Computed values

ordered Al0.25In0.75P0.25As0.75 [Cm, monoclinic] by GGA-PBEsol → DOS within ~0.4 eV of E_F 0.464 states/eV per atom, largest normal-mode wavenumber at the simulation cell's Brillouin-zone center 246.7 cm-1, ΔE_mix vs. C2/m In4PAs3 and C2/m Al4PAs3 13.84 meV/atom
Al2NP [Pmn21] by rMS-RPBEl (remark: doubtful) → hole effective mass (harmonic mean over directions) 0.402 mₑ
ordered MoS1.75Te0.25 [R3m, rhombohedral] by GGA-PBEsol → softest optical mode frequency at q = 0 (negative if unstable) 85.99 cm-1
β-SrCN2 [R-3m, rhombohedral], +5.4% shear strain between [11-20] and [0001] by HSE → calculated lowest direct bandgap 5.382 eV, E_strained − E_unstrained 1.165 meV/atom, shear stress 0.480 GPa